Simulation summary

We ran r2SCAN+rVV10 on the reaction Ga(CH3)3(g) → Ga(CH3)2* + CH3* (dissociative adsorption; Ga(CH3)2 goes to the N atom and CH3 to the In atom) at two bonded surface atoms (bare In and bare N) on clean InN(11-20) (1.40 nm² cell) and found that its Bader charge of reacting N (TS) is -1.57 e, its Bader charge of reacting In (TS) is 1.54 e, its Bader charge of reacting Ga (TS) is 1.40 e and its Bader charge of reacting C (TS) is -0.54 e.

When the etch step (*N)2(*NH)SiCl + HF(g) + HF(g) → (*N)(*NH)SiClF + *NH + HF(g) (HF breaking the Si-N back bond (to *N), with a second HF as the proton's relay) on β-Si3N4(0001) at surface densities of 6.0 Cl nm⁻² and 6.0 NH nm⁻² (1.50 nm² supercell) is calculated with r2SCAN+rVV10 (remark: the saddle covers only a later part of the step; charges from the smooth valence density), the QTAIM charge of the reacting N atom in the transition state is -1.99 e and the QTAIM charge of the reacting Si atom in the transition state is 3.07 e.